Relaxed structures from a DFT study of Al(iPr-amd)I adsorbed on Al/Cu-terminated η2-CuAl(001) (axes b < c < a)

They can include metastable forms and reference structures, such as a clean host or a free molecule. Learned potentials proposed many of the starting structures, and made any amorphous part.

A slab (Al73C8Cu66H17IN2), relaxed in rev-vdW-DF2 with the first 96 atoms held:
167
Lattice="12.7364 0 0 -3.9308 11.6078 0 0 0 30" pbc="T T F"
Al 2.988 1.012 6
Al 9.356 1.012 6
Cu 0.957 2.48 6.026
Cu 7.325 2.48 6.026
Al 1.677 4.881 6
Al 8.045 4.881 6
Cu -0.354 6.35 6.026
Cu 6.015 6.35 6.026
Al 0.367 8.75 6
Al 6.735 8.75 6
Cu -1.664 10.219 6.026
Cu 4.704 10.219 6.026
Al 0.236 0.08 6.053
Al 6.604 0.08 6.053
Al -1.074 3.949 6.053
Al 5.294 3.949 6.053
Al -2.385 7.819 6.053
Al 3.984 7.819 6.053
Cu 3.058 3.192 7.314
Cu 9.426 3.192 7.314
Cu 1.748 7.061 7.314
Cu 8.116 7.061 7.314
Cu 0.438 10.931 7.314
Cu 6.806 10.931 7.314
Cu 5.284 1.789 7.399
Cu 11.652 1.789 7.399
Cu 3.973 5.659 7.399
Cu 10.341 5.659 7.399
Cu 2.663 9.528 7.399
Cu 9.031 9.528 7.399
Al 0.909 2.464 8.638
Al 7.277 2.464 8.638
Al -0.401 6.334 8.638
Al 5.967 6.334 8.638
Al -1.711 10.203 8.638
Al 4.657 10.203 8.638
Al 3.487 1.181 8.86
Al 9.855 1.181 8.86
Al 2.177 5.05 8.86
Al 8.545 5.05 8.86
Al 0.866 8.919 8.86
Al 7.235 8.919 8.86
Al 4.754 3.767 9.083
Al 11.123 3.767 9.083
Al 3.444 7.636 9.083
Al 9.812 7.636 9.083
Al 2.134 11.505 9.083
Al 8.502 11.505 9.083
Cu 1.69 0.572 10.321
Cu 8.059 0.572 10.321
Cu 0.38 4.442 10.321
Cu 6.748 4.442 10.321
Cu -0.93 8.311 10.321
Cu 5.438 8.311 10.321
Cu 2.605 3.039 10.406
Cu 8.974 3.039 10.406
Cu 1.295 6.908 10.406
Cu 7.663 6.908 10.406
Cu -0.015 10.777 10.406
Cu 6.353 10.777 10.406
Al 3.986 1.35 11.72
Al 10.354 1.35 11.72
Al 0.37 2.282 11.668
Al 6.738 2.282 11.668
Cu 4.707 3.75 11.694
Cu 11.075 3.75 11.694
Al 2.676 5.219 11.72
Al 9.044 5.219 11.72
Al -0.941 6.151 11.668
Al 5.427 6.151 11.668
Cu 3.397 7.62 11.694
Cu 9.765 7.62 11.694
Al 1.366 9.088 11.72
Al 7.734 9.088 11.72
Al -2.251 10.02 11.668
Al 4.117 10.02 11.668
Cu 2.086 11.489 11.694
Cu 8.455 11.489 11.694
Cu 1.75 0.593 12.982
Cu 8.119 0.593 12.982
Cu 0.44 4.462 12.982
Cu 6.808 4.462 12.982
Cu -0.87 8.331 12.982
Cu 5.498 8.331 12.982
Cu 2.666 3.059 13.067
Cu 9.034 3.059 13.067
Cu 1.355 6.928 13.067
Cu 7.723 6.928 13.067
Cu 0.045 10.798 13.067
Cu 6.413 10.798 13.067
Al 4.659 3.734 14.305
Al 11.028 3.734 14.305
Al 3.349 7.604 14.305
Al 9.717 7.604 14.305
Al 2.039 11.473 14.305
Al 8.407 11.473 14.305
Al 0.841 2.44 14.543
Al 4.606 10.181 14.548
Al 7.208 2.443 14.555
Al -0.412 6.293 14.581
Al 5.899 6.311 14.554
Al -1.743 10.229 14.582
Al 0.853 8.914 14.706
Al 3.417 1.194 14.772
Al 9.784 1.161 14.779
Al 2.126 4.997 14.773
Al 8.483 5.038 14.761
Al 7.182 8.888 14.76
Cu -1.339 8.171 15.983
Cu 2.83 9.579 16.041
Cu 5.426 1.827 16.1
Cu 11.806 1.84 16.078
Cu 4.106 5.715 16.094
Cu 10.477 5.761 16.057
Cu 9.203 9.53 16.057
Cu 1.216 0.362 16.207
Cu 7.577 0.408 16.195
Cu -0.125 4.319 16.207
Cu 6.268 4.293 16.19
Cu 4.973 8.137 16.187
Al 3.932 3.49 17.128
Al 10.329 3.519 17.087
Al 7.722 11.216 17.089
Al 2.617 7.378 17.172
Cu 0.712 8.862 17.173
Al 1.316 11.198 17.172
Cu 3.294 1.05 17.284
Cu 9.692 1.123 17.293
Al 1.315 2.602 17.285
Al 7.703 2.632 17.323
Cu 1.942 5.036 17.286
Cu 8.412 5.052 17.27
Al 6.485 6.509 17.297
Cu 7.132 8.837 17.269
Al 5.089 10.323 17.326
Al -0.228 6.513 17.575
Al 9.374 7.487 17.565
Al -1.464 10.162 17.572
C -2.284 7.852 19.339
H -1.135 4.088 19.375
N -0.957 7.002 19.401
Al 0.093 8.655 19.438
N -1.745 9.332 19.399
H -3.657 11.54 19.373
H 2.618 0.454 19.792
H 10.058 4.868 19.812
H 1.044 5.097 19.797
H 8.327 9.983 19.81
C 11.082 4.673 20.157
C 9.023 10.76 20.154
C -0.855 5.943 20.468
H 9.19 6.501 20.459
C 9.533 7.541 20.515
H 8.628 8.16 20.458
C -2.307 10.237 20.465
C 0.602 5.543 20.705
C -1.392 11.44 20.7
H 1.228 6.388 21.016
H -0.382 11.148 21.01
H 8.591 11.234 21.05
H 11.027 4.034 21.052
H -1.232 6.377 21.408
I 1.68 9.194 21.379
H -2.343 9.664 21.406
H 2.108 0.462 21.494
H 0.642 4.781 21.499
H 9.983 7.694 21.51

A slab (Al73C8Cu66H17IN2), relaxed in rev-vdW-DF2 with the first 96 atoms held:
167
Lattice="12.7364 0 0 -3.9308 11.6078 0 0 0 30" pbc="T T F"
Al 2.988 1.012 6
Al 9.356 1.012 6
Cu 0.957 2.48 6.026
Cu 7.325 2.48 6.026
Al 1.677 4.881 6
Al 8.045 4.881 6
Cu -0.354 6.35 6.026
Cu 6.015 6.35 6.026
Al 0.367 8.75 6
Al 6.735 8.75 6
Cu -1.664 10.219 6.026
Cu 4.704 10.219 6.026
Al 0.236 0.08 6.053
Al 6.604 0.08 6.053
Al -1.074 3.949 6.053
Al 5.294 3.949 6.053
Al -2.385 7.819 6.053
Al 3.984 7.819 6.053
Cu 3.058 3.192 7.314
Cu 9.426 3.192 7.314
Cu 1.748 7.061 7.314
Cu 8.116 7.061 7.314
Cu 0.438 10.931 7.314
Cu 6.806 10.931 7.314
Cu 5.284 1.789 7.399
Cu 11.652 1.789 7.399
Cu 3.973 5.659 7.399
Cu 10.341 5.659 7.399
Cu 2.663 9.528 7.399
Cu 9.031 9.528 7.399
Al 0.909 2.464 8.638
Al 7.277 2.464 8.638
Al -0.401 6.334 8.638
Al 5.967 6.334 8.638
Al -1.711 10.203 8.638
Al 4.657 10.203 8.638
Al 3.487 1.181 8.86
Al 9.855 1.181 8.86
Al 2.177 5.05 8.86
Al 8.545 5.05 8.86
Al 0.866 8.919 8.86
Al 7.235 8.919 8.86
Al 4.754 3.767 9.083
Al 11.123 3.767 9.083
Al 3.444 7.636 9.083
Al 9.812 7.636 9.083
Al 2.134 11.505 9.083
Al 8.502 11.505 9.083
Cu 1.69 0.572 10.321
Cu 8.059 0.572 10.321
Cu 0.38 4.442 10.321
Cu 6.748 4.442 10.321
Cu -0.93 8.311 10.321
Cu 5.438 8.311 10.321
Cu 2.605 3.039 10.406
Cu 8.974 3.039 10.406
Cu 1.295 6.908 10.406
Cu 7.663 6.908 10.406
Cu -0.015 10.777 10.406
Cu 6.353 10.777 10.406
Al 3.986 1.35 11.72
Al 10.354 1.35 11.72
Al 0.37 2.282 11.668
Al 6.738 2.282 11.668
Cu 4.707 3.75 11.694
Cu 11.075 3.75 11.694
Al 2.676 5.219 11.72
Al 9.044 5.219 11.72
Al -0.941 6.151 11.668
Al 5.427 6.151 11.668
Cu 3.397 7.62 11.694
Cu 9.765 7.62 11.694
Al 1.366 9.088 11.72
Al 7.734 9.088 11.72
Al -2.251 10.02 11.668
Al 4.117 10.02 11.668
Cu 2.086 11.489 11.694
Cu 8.455 11.489 11.694
Cu 1.75 0.593 12.982
Cu 8.119 0.593 12.982
Cu 0.44 4.462 12.982
Cu 6.808 4.462 12.982
Cu -0.87 8.331 12.982
Cu 5.498 8.331 12.982
Cu 2.666 3.059 13.067
Cu 9.034 3.059 13.067
Cu 1.355 6.928 13.067
Cu 7.723 6.928 13.067
Cu 0.045 10.798 13.067
Cu 6.413 10.798 13.067
Al 4.659 3.734 14.305
Al 11.028 3.734 14.305
Al 3.349 7.604 14.305
Al 9.717 7.604 14.305
Al 2.039 11.473 14.305
Al 8.407 11.473 14.305
Al -0.462 6.31 14.548
Al 5.905 6.307 14.542
Al -1.772 10.184 14.549
Al 4.59 10.171 14.532
Al 0.857 2.443 14.559
Al 7.241 2.459 14.585
Al 9.797 1.14 14.778
Al 3.434 1.157 14.779
Al 2.1 5.035 14.783
Al 8.474 5.057 14.765
Al 0.804 8.898 14.78
Al 7.171 8.891 14.769
Cu 5.459 1.842 16.126
Cu 11.795 1.835 16.062
Cu 4.118 5.715 16.077
Cu 10.486 5.711 16.075
Cu 2.824 9.578 16.088
Cu 9.178 9.58 16.075
Cu 1.202 0.404 16.181
Cu 7.574 0.423 16.171
Cu -0.116 4.272 16.188
Cu 6.27 4.269 16.184
Cu -1.404 8.15 16.165
Cu 4.967 8.15 16.158
Al 3.913 3.488 17.056
Al 10.262 3.476 17.087
Al 9.042 7.377 17.15
Al 1.348 11.224 17.134
Al 2.673 7.37 17.166
Al 7.725 11.243 17.185
Cu 3.307 1.107 17.282
Cu 9.687 1.106 17.283
Al 1.301 2.592 17.344
Cu 1.989 4.996 17.3
Cu 8.367 5.001 17.277
Al 0 6.471 17.33
Al 6.384 6.482 17.302
Cu 0.698 8.852 17.294
Cu 7.071 8.869 17.28
Al -1.306 10.331 17.332
Al 5.057 10.31 17.361
Al 7.608 2.63 17.555
H 5.367 4.013 19.217
H 5.52 1.419 19.399
Al 8.886 0.926 19.451
H -0.959 3.115 19.61
N 7.378 2.268 19.693
C 5.954 2.111 20.143
H 4.054 3.132 20.051
C 5.122 3.395 20.098
H 10.83 4.559 20.057
H 7.562 4.988 20.193
C 8.248 3.001 20.517
C 11.405 3.711 20.46
I 4.492 10.217 20.534
N 9.363 2.334 20.708
H 11.694 1.015 21.037
H 5.263 4.023 20.99
H -0.457 4.111 20.997
C 7.966 4.378 21.018
C 10.563 2.834 21.389
H 8.871 4.86 21.404
H 6.375 0.49 21.549
C 5.861 1.459 21.521
H 4.802 1.292 21.773
H 7.214 4.355 21.821
C 11.359 1.63 21.889
H 6.291 2.106 22.303
H 10.238 3.431 22.259
H -0.486 1.964 22.437
H 10.753 0.997 22.552

A slab (Al73C8Cu66H17IN2), relaxed in rev-vdW-DF2 with the first 96 atoms held:
167
Lattice="12.7364 0 0 -3.9308 11.6078 0 0 0 30" pbc="T T F"
Al 2.988 1.012 6
Al 9.356 1.012 6
Cu 0.957 2.48 6.026
Cu 7.325 2.48 6.026
Al 1.677 4.881 6
Al 8.045 4.881 6
Cu -0.354 6.35 6.026
Cu 6.015 6.35 6.026
Al 0.367 8.75 6
Al 6.735 8.75 6
Cu -1.664 10.219 6.026
Cu 4.704 10.219 6.026
Al 0.236 0.08 6.053
Al 6.604 0.08 6.053
Al -1.074 3.949 6.053
Al 5.294 3.949 6.053
Al -2.385 7.819 6.053
Al 3.984 7.819 6.053
Cu 3.058 3.192 7.314
Cu 9.426 3.192 7.314
Cu 1.748 7.061 7.314
Cu 8.116 7.061 7.314
Cu 0.438 10.931 7.314
Cu 6.806 10.931 7.314
Cu 5.284 1.789 7.399
Cu 11.652 1.789 7.399
Cu 3.973 5.659 7.399
Cu 10.341 5.659 7.399
Cu 2.663 9.528 7.399
Cu 9.031 9.528 7.399
Al 0.909 2.464 8.638
Al 7.277 2.464 8.638
Al -0.401 6.334 8.638
Al 5.967 6.334 8.638
Al -1.711 10.203 8.638
Al 4.657 10.203 8.638
Al 3.487 1.181 8.86
Al 9.855 1.181 8.86
Al 2.177 5.05 8.86
Al 8.545 5.05 8.86
Al 0.866 8.919 8.86
Al 7.235 8.919 8.86
Al 4.754 3.767 9.083
Al 11.123 3.767 9.083
Al 3.444 7.636 9.083
Al 9.812 7.636 9.083
Al 2.134 11.505 9.083
Al 8.502 11.505 9.083
Cu 1.69 0.572 10.321
Cu 8.059 0.572 10.321
Cu 0.38 4.442 10.321
Cu 6.748 4.442 10.321
Cu -0.93 8.311 10.321
Cu 5.438 8.311 10.321
Cu 2.605 3.039 10.406
Cu 8.974 3.039 10.406
Cu 1.295 6.908 10.406
Cu 7.663 6.908 10.406
Cu -0.015 10.777 10.406
Cu 6.353 10.777 10.406
Al 3.986 1.35 11.72
Al 10.354 1.35 11.72
Al 0.37 2.282 11.668
Al 6.738 2.282 11.668
Cu 4.707 3.75 11.694
Cu 11.075 3.75 11.694
Al 2.676 5.219 11.72
Al 9.044 5.219 11.72
Al -0.941 6.151 11.668
Al 5.427 6.151 11.668
Cu 3.397 7.62 11.694
Cu 9.765 7.62 11.694
Al 1.366 9.088 11.72
Al 7.734 9.088 11.72
Al -2.251 10.02 11.668
Al 4.117 10.02 11.668
Cu 2.086 11.489 11.694
Cu 8.455 11.489 11.694
Cu 1.75 0.593 12.982
Cu 8.119 0.593 12.982
Cu 0.44 4.462 12.982
Cu 6.808 4.462 12.982
Cu -0.87 8.331 12.982
Cu 5.498 8.331 12.982
Cu 2.666 3.059 13.067
Cu 9.034 3.059 13.067
Cu 1.355 6.928 13.067
Cu 7.723 6.928 13.067
Cu 0.045 10.798 13.067
Cu 6.413 10.798 13.067
Al 4.659 3.734 14.305
Al 11.028 3.734 14.305
Al 3.349 7.604 14.305
Al 9.717 7.604 14.305
Al 2.039 11.473 14.305
Al 8.407 11.473 14.305
Al -1.786 10.176 14.536
Al 0.91 2.427 14.59
Al 7.207 2.44 14.55
Al 5.915 6.312 14.551
Al -0.424 6.364 14.584
Al 4.584 10.178 14.551
Al 2.166 5.045 14.694
Al 3.439 1.126 14.773
Al 9.79 1.161 14.771
Al 8.49 5.019 14.755
Al 0.794 8.938 14.778
Al 7.163 8.903 14.781
Cu -0.033 4.303 15.97
Cu 4.135 5.703 16.048
Cu 10.51 5.68 16.042
Cu 5.418 1.847 16.093
Cu 11.792 1.878 16.051
Cu 2.807 9.562 16.103
Cu 9.184 9.582 16.08
Cu 1.192 0.446 16.205
Cu 7.585 0.424 16.194
Cu 6.282 4.269 16.186
Cu -1.402 8.108 16.204
Cu 4.955 8.142 16.202
Al 9.036 7.353 17.098
Al 1.322 11.233 17.135
Al 7.737 11.264 17.141
Al 3.927 3.507 17.188
Cu 1.997 4.969 17.15
Al 2.614 7.314 17.167
Cu 3.258 1.173 17.283
Cu 9.738 1.18 17.287
Al 7.81 2.644 17.283
Cu 8.441 4.978 17.259
Al 6.397 6.453 17.331
Cu 0.677 8.79 17.296
Cu 7.074 8.863 17.296
Al -1.289 10.341 17.271
Al 5.093 10.372 17.315
Al 10.688 3.635 17.498
Al 1.04 2.614 17.6
Al -0.158 6.308 17.582
C -1.014 4.01 19.291
H 1.091 0.423 19.431
N 0.272 3.127 19.43
Al 1.383 4.736 19.406
N -0.445 5.464 19.406
H -2.188 7.766 19.43
H 9.664 6.274 19.854
H 0.228 8.081 19.963
H 9.753 4.309 20.123
H 2.307 1.439 20.249
H 10.297 2.649 20.173
C -2.316 6.988 20.205
C 1.291 1.019 20.333
C 10.636 3.686 20.321
H 11.998 1.623 20.504
C 0.249 2.113 20.542
C -0.964 6.338 20.514
C 0.047 7.438 20.842
I 3.292 5.104 21.077
H 10.027 7.486 21.105
H 1.28 0.337 21.198
H 1.011 7.032 21.178
H 10.9 3.803 21.382
H -1.075 5.708 21.413
H -0.35 8.077 21.645
C 0.459 2.72 21.939
H 1.531 2.843 22.147
H -0.01 3.703 22.064
H 0.039 2.048 22.703

A slab (Al73C8Cu66H17IN2), relaxed in rev-vdW-DF2 with the first 96 atoms held:
167
Lattice="12.7364 0 0 -3.9308 11.6078 0 0 0 30" pbc="T T F"
Al 2.988 1.012 6
Al 9.356 1.012 6
Cu 0.957 2.48 6.026
Cu 7.325 2.48 6.026
Al 1.677 4.881 6
Al 8.045 4.881 6
Cu -0.354 6.35 6.026
Cu 6.015 6.35 6.026
Al 0.367 8.75 6
Al 6.735 8.75 6
Cu -1.664 10.219 6.026
Cu 4.704 10.219 6.026
Al 0.236 0.08 6.053
Al 6.604 0.08 6.053
Al -1.074 3.949 6.053
Al 5.294 3.949 6.053
Al -2.385 7.819 6.053
Al 3.984 7.819 6.053
Cu 3.058 3.192 7.314
Cu 9.426 3.192 7.314
Cu 1.748 7.061 7.314
Cu 8.116 7.061 7.314
Cu 0.438 10.931 7.314
Cu 6.806 10.931 7.314
Cu 5.284 1.789 7.399
Cu 11.652 1.789 7.399
Cu 3.973 5.659 7.399
Cu 10.341 5.659 7.399
Cu 2.663 9.528 7.399
Cu 9.031 9.528 7.399
Al 0.909 2.464 8.638
Al 7.277 2.464 8.638
Al -0.401 6.334 8.638
Al 5.967 6.334 8.638
Al -1.711 10.203 8.638
Al 4.657 10.203 8.638
Al 3.487 1.181 8.86
Al 9.855 1.181 8.86
Al 2.177 5.05 8.86
Al 8.545 5.05 8.86
Al 0.866 8.919 8.86
Al 7.235 8.919 8.86
Al 4.754 3.767 9.083
Al 11.123 3.767 9.083
Al 3.444 7.636 9.083
Al 9.812 7.636 9.083
Al 2.134 11.505 9.083
Al 8.502 11.505 9.083
Cu 1.69 0.572 10.321
Cu 8.059 0.572 10.321
Cu 0.38 4.442 10.321
Cu 6.748 4.442 10.321
Cu -0.93 8.311 10.321
Cu 5.438 8.311 10.321
Cu 2.605 3.039 10.406
Cu 8.974 3.039 10.406
Cu 1.295 6.908 10.406
Cu 7.663 6.908 10.406
Cu -0.015 10.777 10.406
Cu 6.353 10.777 10.406
Al 3.986 1.35 11.72
Al 10.354 1.35 11.72
Al 0.37 2.282 11.668
Al 6.738 2.282 11.668
Cu 4.707 3.75 11.694
Cu 11.075 3.75 11.694
Al 2.676 5.219 11.72
Al 9.044 5.219 11.72
Al -0.941 6.151 11.668
Al 5.427 6.151 11.668
Cu 3.397 7.62 11.694
Cu 9.765 7.62 11.694
Al 1.366 9.088 11.72
Al 7.734 9.088 11.72
Al -2.251 10.02 11.668
Al 4.117 10.02 11.668
Cu 2.086 11.489 11.694
Cu 8.455 11.489 11.694
Cu 1.75 0.593 12.982
Cu 8.119 0.593 12.982
Cu 0.44 4.462 12.982
Cu 6.808 4.462 12.982
Cu -0.87 8.331 12.982
Cu 5.498 8.331 12.982
Cu 2.666 3.059 13.067
Cu 9.034 3.059 13.067
Cu 1.355 6.928 13.067
Cu 7.723 6.928 13.067
Cu 0.045 10.798 13.067
Cu 6.413 10.798 13.067
Al 4.659 3.734 14.305
Al 11.028 3.734 14.305
Al 3.349 7.604 14.305
Al 9.717 7.604 14.305
Al 2.039 11.473 14.305
Al 8.407 11.473 14.305
Al 5.872 6.31 14.503
Al 4.589 10.186 14.538
Al 0.851 2.447 14.554
Al 7.252 2.44 14.586
Al -0.452 6.315 14.552
Al -1.771 10.179 14.552
Al 9.807 1.139 14.759
Al 3.424 1.162 14.785
Al 2.114 5.026 14.779
Al 8.471 5.054 14.779
Al 0.797 8.897 14.782
Al 7.163 8.889 14.784
Cu 10.489 5.707 16.039
Cu 5.442 1.844 16.107
Cu 11.798 1.847 16.079
Cu 4.132 5.712 16.085
Cu 2.814 9.578 16.077
Cu 9.177 9.576 16.078
Cu 1.209 0.411 16.172
Cu 7.571 0.434 16.196
Cu 6.282 4.247 16.171
Cu -0.107 4.282 16.183
Cu -1.408 8.141 16.185
Cu 4.963 8.155 16.167
Al 3.958 3.5 17.119
Al 2.655 7.37 17.142
Al 1.31 11.222 17.089
Al 7.725 11.254 17.148
Al 10.325 3.507 17.173
Al 6.426 6.484 17.225
Al 9.075 7.374 17.198
Cu 3.302 1.122 17.302
Cu 9.672 1.151 17.262
Al 1.303 2.603 17.344
Cu 2.002 4.995 17.294
Cu 8.38 5.001 17.284
Cu 0.691 8.849 17.301
Cu 7.082 8.863 17.304
Al -1.321 10.334 17.343
Al 5.095 10.356 17.281
Al -0.018 6.457 17.362
Al 7.586 2.561 17.579
H 6.741 0.041 19.193
Al 8.431 4.458 19.543
H 5.299 6.781 19.649
N 7.483 2.631 19.689
H 8.938 1.174 19.769
H 4.236 5.374 19.899
H 4.825 1.974 19.952
C 7.114 0.156 20.222
C 8.017 1.381 20.349
C 6.449 3.297 20.374
C 4.844 6.131 20.416
H 3.765 10.859 20.458
N 6.769 4.547 20.595
C 5.159 2.646 20.758
H 6.254 0.185 20.905
I 10.563 4.815 20.933
H 4.372 3.384 20.953
H 4.171 6.758 21.021
H 7.337 7.153 21.077
C 5.926 5.52 21.308
H 5.292 2.038 21.667
C 8.404 1.623 21.807
H 9.096 2.468 21.913
C 6.836 6.601 21.889
H 5.439 4.981 22.141
H 8.901 0.724 22.202
H 7.52 1.811 22.438
H 7.608 6.169 22.54
H 6.243 7.319 22.472
